Simulation summary

crystal	case	method	remark	relative change in interlayer spacing from the bulk value for cation layers 7 and 8 (layer 1 at the positive face of the polarisation) [%]	relative change in interlayer spacing from the bulk value for cation layers 8 and 9 (layer 1 at the positive face of the polarisation) [%]	relative change in interlayer spacing from the bulk value for cation layers 9 and 10 (layer 1 at the positive face of the polarisation) [%]	relative change in interlayer spacing from the bulk value for cation layers 10 and 11 (layer 1 at the positive face of the polarisation) [%]	relative change in interlayer spacing from the bulk value for cation layers 11 and 12 (layer 1 at the positive face of the polarisation) [%]
free-standing (011) slab of polar orthorhombic (Pca21) Hf0.5Zr0.5O2 with 12 cation layers	polar axis c, Hf and Zr in alternate planes, with 1 × (OH⁻ added on the positive face and H⁺ added on the negative face) per 37 Å² cell	r2SCAN+rVV10	not checked against measurements	-0.4	0.8	-1.4	4.2	-9.3
a free-standing (001) film of 12 cation layers cut from polar orthorhombic (Pca21) ZrO2	polar axis c, 1×2 cell, with 1 × (O²⁻ added on the positive face and O²⁻ taken off on the negative face) per 53 Å² cell	r2SCAN+rVV10	not checked against measurements	-0.1	-0.1	-0.1	0.6	1.1
free-standing (001) slab of polar orthorhombic (Pca21) HfO2 with 12 cation layers	polar axis c, with 1 × (OH⁻ added on the positive face and H⁺ added on the negative face) per 26 Å² cell	r2SCAN+rVV10	not checked against measurements	-0.3	-0.2	-0.3	0.4	-1.3